First-principles data

* Cu2GdLuO2Te2 [P4mm, no. 99]: r2SCAN mean Bader basin volume (Gd) 15.8 Å³, mean Bader basin volume (Lu) 13.6 Å³, mean Bader basin volume (Cu) 14.0 Å³, mean Bader basin volume (O) 12.8 Å³, mean Bader basin volume (Te) 32.4 Å³
* ordered La3SbTe1.5S0.5 [C2/m, no. 12]: r2SCAN+rVV10 mean Bader basin volume (La) 24.5 Å³, mean Bader basin volume (Sb) 42.7 Å³, mean Bader basin volume (Te) 43.2 Å³, mean Bader basin volume (S) 30.5 Å³
* V2Rh5Si [Pbam]: r2SCAN mean Bader basin volume (V) 9.1 Å³, mean Bader basin volume (Rh) 15.7 Å³, mean Bader basin volume (Si) 10.0 Å³
* Y5Ru2In2 [Cmce]: r2SCAN mean Bader basin volume (Y) 17.8 Å³, mean Bader basin volume (Ru) 31.4 Å³, mean Bader basin volume (In) 39.7 Å³
* IrNa2O6Y [P2_1/c, no. 14]: r2SCAN mean Bader basin volume (Na) 8.3 Å³, mean Bader basin volume (Y) 12.3 Å³, mean Bader basin volume (Ir) 10.0 Å³, mean Bader basin volume (O) 14.4 Å³
* La3MgO [Imm2, no. 44]: r2SCAN+rVV10 mean Bader basin volume (La) 31.7 Å³, mean Bader basin volume (Mg) 34.9 Å³, mean Bader basin volume (O) 13.5 Å³
* C16H10FNOS [P-1, no. 2]: r2SCAN+rVV10 mean Bader basin volume (C) 10.7 Å³, mean Bader basin volume (H) 6.3 Å³, mean Bader basin volume (O) 16.7 Å³, mean Bader basin volume (N) 22.7 Å³, mean Bader basin volume (S) 23.6 Å³, mean Bader basin volume (F) 15.9 Å³
* Bi4Ca2ScZr [P2/m, no. 10]: r2SCAN+rVV10 mean Bader basin volume (Ca) 15.2 Å³, mean Bader basin volume (Sc) 12.9 Å³, mean Bader basin volume (Zr) 17.2 Å³, mean Bader basin volume (Bi) 44.5 Å³